Calculated properties

- Si solute at the Σ7(321)[-111] STGB of fcc Ir, area per solute atom of 0.83 nm²: r2SCAN meta-GGA (remark: not checked against measurements) free-surface segregation energy from a substitutional site in bulk Ir (negative if bound) (solute at its most stable site on either fracture surface) -2.03 eV